Calculated properties

| Formula | Symmetry | measured | Theory | Bulk modulus B [GPa] |
|---|---|---|---|---|
| ScRuSn | P-62m | - | r2SCAN | 135 |
| SmFe2Al | Pmma, orthorhombic | - | r2SCAN | 86 |
| NiAs-type AlAs | P63/mmc | bulk modulus 73 GPa (NiAs type, high-pressure phase, extrapolated to zero pressure, EDXD) | r²SCAN+rVV10 | 95 |
| MgPd3Ga2 | P-3m1, trigonal | - | r2SCAN | 139 |
| MoRu6Al5 | Immm, orthorhombic | - | r2SCAN | 236 |
| Mg4CdFe3P16O48 | P-1 | - | r²SCAN+U | 67 |
| BiSb3S6 | R3m, rhombohedral | - | r²SCAN+rVV10 | 37 |
| KLaSi(CN2)4 | P21212, orthorhombic | - | r²SCAN+rVV10 | 47 |
| ZnAlSbTe | Pmn21 | - | r2SCAN | 52 |
| Hf3AlB8 | P6/mmm | - | LDA | 246 |
| BiSc4Te3 | P63/mmc | - | r²SCAN+rVV10 | 69 |
| MgZn3Sb3 | R-3, rhombohedral | - | r²SCAN+rVV10 | 44 |
| Y4ScN5 | I4/m, tetragonal | - | r2SCAN | 175 |
| Au7CdAl2 | I4/mmm, tetragonal | - | r2SCAN | 122 |
| Er3Pd4Al4 | Immm, orthorhombic | - | r2SCAN | 111 |
| PdGeSb | P21/c, monoclinic | - | r²SCAN+rVV10 | 106 |
| Ni3(PO4)2·8H2O | C2/m, monoclinic | - | r²SCAN+U+rVV10 | 58 |
| Sc4Mg3Cu | P4/mmm, tetragonal | - | r2SCAN | 56 |
| Ta5Se2 | I4/mmm | - | r²SCAN+D4 | 81 |
| Nd(OH)2Cl | P21/m, monoclinic | - | r2SCAN | 60 |
| WSi | P213, cubic | - | r2SCAN | 249 |
| La2FeSn4 | Amm2, orthorhombic | - | r2SCAN | 59 |
| La3NiIr2 | Cmcm, orthorhombic | - | r2SCAN | 77 |
| ScPtSn | P-62c, hexagonal | - | r2SCAN | 130 |